Simulation summary

compound & space group & system & theory & remark & surface energy [J/m2] \\
\hline
RbAgHfTe2S & P21/m & (10-1) surface & r²SCAN & may be polar & 0.6 \\
MgCu3 & R3m & (11-23) surface & r²SCAN & - & 1.5 \\
Zr$_2$N$_2$Te & P-3m1, trigonal & (01-12) face & r²SCAN & - & 0.8 \\
Cu$_2$Mo$_4$O$_{13}$ & P2/c, monoclinic & (012) face & r²SCAN & perhaps lowered by a distortion & 0.5 \\